At the rev-vdW-DF2 level, Al(CH3)2Cl* on Al3Ta(110) (Al-terminated) with 17.9 Ta per nm² pre-adsorbed (1.4 nm² cell) (remark: a bond is so stretched that an adsorbate may be little more than its pieces; an adsorbed state may be short-lived; it may split as it lands) shows a nearest surface Ta distance from adsorbate Al of 2.66 Å, a nearest surface Ta distance from adsorbate C of 2.50 Å, a nearest surface Ta distance from adsorbate H of 2.22 Å, a nearest surface Ta distance from adsorbate Cl of 2.52 Å, a length of the longest Al-C bond within the adsorbed species of 2.10 Å and a C–H bond length in the adsorbate of 1.14 Å.